Crystal	System	Method	Remark	Result
2H-AlN	platinum dopant on an aluminum site, charge 0, spin 3/2, about C3v symmetry, nucleus: Pt with 4 N at 2.09 to 2.10 Å, part of the defect and with the most spin	HSE06	transition-metal guests' couplings missed their lab check; much of the isotropic part may be the PAW potential's error; the orbital term is left out, and may be large	isotropic ¹⁹⁵Pt hyperfine coupling a -941 MHz
a-In-Ga-O (cation ratio In:Ga = 2:1)	O atom (bonded to 1 In and 2 Ga; to 2 In and 2 Ga without the defect; 2.63 Å from the defect) at interstitial H (charge -1; as a hydroxyl; nearest metals In at 2.6 Å, In at 2.8 Å, In at 2.8 Å, In at 2.8 Å and Ga at 2.8 Å)	LAK on r2SCAN geometries	such values missed their lab check; a learned potential made the glass; metals trap two of the electrons, and in HSE06 such forms are almost never as stable as charge +1; includes a lasting rearrangement of the glass	quadrupole coupling C_Q of ¹⁷O 4.88 MHz